When CaHgI2 (R-3m, No. 166) is calculated with WC (remark: doubtful: it relaxed to a cell whose proportions differ from the given one's by over 8%), the Debye temperature ΘD from the average sound velocity is 108.6 K.
We ran PET-OMat-S (machine-learned potential) on Ga5AlP4As2 (Cm, No. 8) and found that its Debye temperature ΘD from the average sound velocity is 389.1 K.
We ran PBEsol on Sr2Au2Al (Fdd2) and found that its Debye temperature ΘD from the average sound velocity is 165.8 K.
We ran PET-OMAD-S (machine-learned potential) on MgHgCu8P4 (C2/m, No. 12) and found that its Debye temperature ΘD from the average sound velocity is 263.6 K.
We ran PET-OMat-S (machine-learned potential) on Mn4CoTe6 (R-3, No. 148) and found that its Debye temperature ΘD from the average sound velocity is 211.0 K.
When AuCu2Mg (F222, No. 22) is calculated with r2SCAN, the Debye temperature ΘD from the average sound velocity is 264.2 K.
We ran SevenNet-0 (machine-learned potential) on Fe3CoSn4 (Im-3m, No. 229) (remark: not the ground state) and found that its Debye temperature ΘD from the average sound velocity is 207.1 K.
When Mg4HfZrTi2O12 (R3, No. 146) is calculated with SevenNet-0+D3(BJ) (machine-learned potential), the Debye temperature ΘD from the average sound velocity is 578.2 K.
When Sc6Cu5Zn (Cmmm) is calculated with PBEsol, the Debye temperature ΘD from the average sound velocity is 373.9 K.
We ran PBEsol on NbPtGe (Pnma, No. 62) and found that its Debye temperature ΘD from the average sound velocity is 303.6 K.
When Pb3SSeTe (C2/m, No. 12) is calculated with PBEsol, the Debye temperature ΘD from the average sound velocity is 201.9 K.
When Hf8AlGaGe2B4 (Imm2, No. 44) is calculated with PET-OMat-S (machine-learned potential), the Debye temperature ΘD from the average sound velocity is 335.3 K.
We ran PBEsol on MoIr6Ga (P4/mmm, No. 123) and found that its Debye temperature ΘD from the average sound velocity is 413.6 K.
When La3IrPt2 (C2/m, No. 12) is calculated with PBEsol, the Debye temperature ΘD from the average sound velocity is 184.2 K.
We ran PET-OMat-S (machine-learned potential) on SrNiSnPb2 (I4mm) and found that its Debye temperature ΘD from the average sound velocity is 140.5 K.
When Co5GaC2 (Immm) is calculated with MACE-MPA-0 (machine-learned potential) (remark: not the ground state), the Debye temperature ΘD from the average sound velocity is 496.1 K.
When In5NAs3Sb (R3m, No. 160) is calculated with PBEsol, the Debye temperature ΘD from the average sound velocity is 214.6 K.
We ran PBEsol on NaLiO2 (P63/mmc, No. 194) and found that its Debye temperature ΘD from the average sound velocity is 610.2 K.
We ran PET-OMat-S (machine-learned potential) on In5PAs3Sb (Imm2) and found that its Debye temperature ΘD from the average sound velocity is 229.1 K.
When La2NiN2 (Fmmm, No. 69) is calculated with r2SCAN, the Debye temperature ΘD from the average sound velocity is 359.3 K.
We ran PBEsol on MgTl2SiSe4 (I-42m) and found that its Debye temperature ΘD from the average sound velocity is 163.0 K.
We ran r2SCAN on YIn2Sc3Pd6 (Immm, No. 71) and found that its Debye temperature ΘD from the average sound velocity is 260.2 K.
When Cs2AuH5 (I4mm) is calculated with PBEsol, the Debye temperature ΘD from the average sound velocity is 127.5 K.
We ran r2SCAN on Zr2NiPt (Pmc21, No. 26) and found that its Debye temperature ΘD from the average sound velocity is 260.5 K.